Computed values

When ZnCdMgTeO$_{6}$ (R3, No. 146) is calculated with PBEsol, the hole mass (harmonic mean over directions) is 2.420 m_e, the shear modulus (Hill average) is 63.50 GPa, the Young's modulus (Hill average) is 165.4 GPa, the elastic constant C11 is 268.0 GPa and the elastic constant C12 is 124.5 GPa. We ran OFR2 on Sr2Lu2Cu2Se3S3 (Cm) and found that its calculated band gap is 1.3 eV. We ran HSEsol on AuLiCuPSe4 (I-4) and found that its calculated band gap is 1.5 eV. We ran RPA@r2SCAN on Li2AgBiS4 (I-42m) and found that its formation energy is -0.7 eV per atom. We ran SCAN+rVV10 on AuSb (Fm$\bar{3}$m, No. 225) and found that its density of states within about 0.2 eV of the Fermi level is 0.455 states/eV per atom and its mean Fermi velocity is 13.65 10⁵ m/s. We ran HSE06 on GaAgPtPd (I4/mmm, No. 139) and found that its lowest optical phonon at the zone centre (negative if imaginary) is 80.38 cm⁻¹. We ran HSE06 on CsGeSbI$_{6}$ (P312, No. 149) and found that its volume is 51 Å³ per atom. We ran HSE06 on Zn$_{2}$MgCaSr$_{2}$N$_{4}$ (Amm2, No. 38) and found that its volume is 17 Å³ per atom.